With r2SCAN, we obtain for In$_{2}$GaN$_{3}$ [P$\bar{3}$m1, #164] ((10$\bar{1}$0)-plane biaxial strain: +0.75%) a calculated E$_{g}$^dir of 1.227 eV.
Calculations on Y2ScInN4 [R-3m] (+1% biaxial strain in the (10-10) plane) with PET-MAD-S 1.6+D3(BJ) (machine-learned potential) yield a cell volume per atom of 13 Å³ per atom.
In experiments on HgS (trigonal) at ambient pressure, the band gap is 2.0 eV (approximate value). With vdW-DF2, we obtain for mercuric sulfide (HgS) [P6$_{3}$mc, #186] (at 12 GPa) a calculated band gap of 0.0 eV.
Calculations on ordered Zr$_{0.5}$Ti$_{0.5}$N [P4/mmm, #123] with PBEsol yield a density of states within about 0.2 eV of the Fermi energy of 0.404 states/eV per atom, a mean Fermi speed of 7.516 10⁵ m/s and a total energy with respect to the C2/m structure of 20.87 meV atom⁻¹.